Crystal  Space group  System  Functional  Binding energy Eb of one inserted H atom [eV]  Relaxation volume of one H interstitial [Å³]  Change in total magnetization of the cell upon insertion of one H atom [μB]
GaPt2Zr2Sb  No. 122  H_i center  DFT-r2SCAN  -1.20  2.0  0.00
WTaTiB6  No. 160  H_i center  DFT-r2SCAN  -2.45  4.8  0.00
PbPd2Ca3Sr2  No. 121  H_i center  DFT-r2SCAN  0.95  -4.9  0.00
LaNi4In  F-43m  interstitial H  DFT-r2SCAN  0.43  4.3  0.00